When an O atom (neighbours Ga at 1.93 Å (which has 4 O), In at 2.22 Å (6 O), Zn at 2.22 Å (4 O), In at 2.34 Å (6 O); 3.91 Å from the defect) at an O vacancy (charge +2; the missing O was bonded to 1 In and 2 Ga; nearest metals In at 1.9 Å, Ga at 2.5 Å, Ga at 2.6 Å, Ga at 3.0 Å and Ga at 3.3 Å) in amorphous In-Ga-Zn-O (In:Ga:Zn = 2:3:1) is calculated with LAK on r2SCAN geometries (remark: such values missed their lab check; a learned potential made the glass), the electric quadrupole coupling constant C_Q of the O-17 nucleus is 2.80 MHz and the η (EFG) is 0.68.

When the metal atom (of those within 4 Å) whose 1s level changes most at interstitial H (charge +1) in a-InGaO (In:Ga = 1:2) is calculated with r²SCAN (remark: such values missed their lab check; a learned potential made the glass; some sites include a lasting rearrangement of the glass), the arithmetic mean of the unsigned ⁷¹Ga quadrupole couplings C_Q (eQV_zz/h) at 21 such gallium sites is 19.6 MHz, the lowest absolute value of e²qQ/h (C_Q) for ⁷¹Ga among 21 such sites occupied by gallium is 6.8 MHz, the ⁷¹Ga QCC magnitude (C_Q), max. of 21 sites where the metal is Ga is 34.1 MHz, the site-to-site variation (1σ) in the magnitude of the ⁷¹Ga nuclear quadrupole coupling constant C_Q among 21 gallium sites is 7.2 MHz, the mean magnitude of the ⁷¹Ga quadrupole coupling constant C_Q over the 11 sites bonded to 4 O is 18.0 MHz and the mean magnitude of the ⁷¹Ga quadrupole coupling constant C_Q over the 10 sites bonded to 5 O is 21.4 MHz.

We ran r2SCAN+rVV10 on the reaction Zn-O + HCl → Zn-Cl + H-O of one molecule with one Zn-O bond in amorphous-phase InGaZnO4 (at one 2.05 Å bond picked for a low transition state, with the attacked Zn bonded to 4 O, and the leaving O to 2 Ga and 2 Zn at angles of 99°, 113° and 126° to the bond, in the product) (remark: a learned potential made the glass; other bonds change too; the molecule falls apart with no barrier) and found that its interatomic distance from the attacked Zn center to the leaving-group O is 2.99 Å, its separation between the Zn under attack and the incoming molecule's Cl is 2.25 Å, its separation between the incoming molecule's Cl and the transferred H is 2.12 Å and its interatomic distance between the departing O and the migrating H is 0.98 Å.

We ran r²SCAN on interfacial Zr in the Rh(111)/Ti-TiN(111) coincidence interface (Ti-terminated TiN) (A = 1.00 nm² per solute, coincidence lattice of 16:13 surface meshes, azimuthal rotation 13.9°, TiN strained by -0.4% and -0.4%) (remark: not checked against measurements; an idealized interface, with no sites tried inside the TiN) and found that its lowest segregation energy, referenced to a substitutional site in bulk Rh (negative values favour segregation) is 0.04 eV.

When the reactant complex of the gas-phase protolysis Mo((CH3)3CN)2(N(CH3)2)2 + HCOOH → Mo((CH3)3CN)2(N(CH3)2)(HCOO) + HN(CH3)2 (S = 0) is calculated with ωB97X-D3(BJ), the entropy with respect to the infinitely separated reactants (298 K, 1 bar) is -180.2 J/(mol K) and the total Hirshfeld charge of the reactant 1 fragment is 0.12 e.

We ran PBEsol on Ruddlesden-Popper Ba3Hf2O7 ((001) film at -2% biaxial strain, space group Ccce, the ideal Ruddlesden-Popper cell's axes a ≤ b) (remark: the same calculation in PBEsol on the r2SCAN+rVV10 structure missed its lab check) and found that its high-frequency dielectric constant along a is 4.55, its ε∞ along b is 4.55 and its high-frequency dielectric constant along c is 4.58.

We ran HISS on Si on Ga's site with added H near the interface of Al2O3 on cation-terminated In0.5Ga0.5As(001) (3.7 Å into the In0.5Ga0.5As from interface 1, its upper cation-terminated (001) face against Al2O3) (remark: one site in one model; the passivant doesn't stay bonded at the defect; includes a wider rearrangement of the stack; not checked against measurements) and found that its E_bind(H) (relative to the isolated atom, εF at the VBM of In0.5Ga0.5As, positive if exothermic) is 2.00 eV and its E_bind(H) (isolated-atom reference, exothermic positive, EF at midgap of In0.5Ga0.5As) is 1.58 eV.

When an unsupported (011) nanosheet comprising 8 cationic layers of orthorhombic Pca21-Hf0.5Zr0.5O2 (P ∥ c, alt. Hf/Zr planes, O swapped for NH on both sides, 1 per side per 37 Å²) is calculated with r2SCAN on r2SCAN+rVV10 geometries (remark: not checked against measurements; includes the effect of the field from its faces' net charge; it may have no barrier to the lower form; only metastable), the area-normalized excess energy ΔE/2A (average of both faces, relative to the crystal and free NH3 and H2O at 0 K) is 2.255 J m-2 and the energy above the monoclinic bulk (space group P21/c), with NH3 and H2O referenced to the free molecules at 0 K is 714.2 meV per cation.